crystal & space group & system & method & remark & result & measured \\
\hline
wolframite-type NiMoO4 & - & -2% biaxial strain in the (010) plane & MACE-MPA-0 (machine-learned potential) & not the ground state & volume 11 Å^3/atom & - \\
hexagonal Ag2 Cu3 Sr1 & #191 & - & OFR2 & - & volume 18 Å^3/atom & - \\
tetragonal Cl2 Li1 Rb1 & #129 & +0.8% uniaxial strain along [001] & r²SCAN & - & strain energy per atom 0.207 meV per atom; longitudinal stress in uniaxial tension (+) or compression (−) 0.314 GPa & - \\
ZnHgTe2 & P3m1 & -3% biaxial strain in the (11-20) plane & Stillinger-Weber (force field) & - & strain energy per atom 13.35 meV per atom; mean in-plane stress σ∥ (positive = tensile) -2.344 GPa & - \\
monoclinic Al4 Lu1 S8 Sc1 & #12 & - & r²SCAN & without LO-TO splitting & top zone-centre optical mode 393 1/cm & - \\
tetragonal Mo2 V3 & #139 & - & GGA-PBEsol & without LO-TO splitting & top zone-centre optical mode 296 1/cm & - \\
cubic Cd1 Mg3 S4 & #215 & -2.25% uniaxial strain along [001], other dimensions held & r²SCAN & - & theoretical direct band gap 3.340 eV & - \\
SrCa3S4 & P4/mmm & - & GGA-PBEsol & doubtful & electron band mass 0.40 m_e & - \\
tetragonal F2 Mn2 O1 Sr2 Te2 & #139 & -1% uniaxial strain along [110] & r²SCAN & without LO-TO splitting & top zone-centre optical mode 362 1/cm & - \\
tetragonal Ba2 Cu1 F2 O2 & #139 & +5.4% shear strain between [110] and [001] & SevenNet-l3i5 (machine-learned potential) & - & min. optical phonon freq. at Γ (imag. as negative) 81.30 1/cm & - \\
ilmenite-type CaPbO3 & - & - & GGA-PBEsol & - & static k value 13 & - \\
cubic Br6 Hf1 Rb2 & #225 & - & GGA-PBEsol & - & volume 33 Å^3/atom & - \\
Nb3RuMo4 & P4/mmm & - & HSE06 & - & theoretical electronic band gap 0.0 eV & - \\
rock-salt ZnO & #225 & -1% uniaxial strain along [111] & HSE06 & - & theoretical electronic band gap 2.8 eV & unstrained ZnO (adamantine, P63mc): band gap 3.3 eV (300 K) \\
cubic Ga1 Hg1 Ir1 Rh1 & #216 & - & r²SCAN & - & volume 15 Å^3/atom & - \\
ScTaN2O & Fmm2 & - & GGA-PBEsol & doubtful & mh* (harmonic average over directions) 1.314 m_e & - \\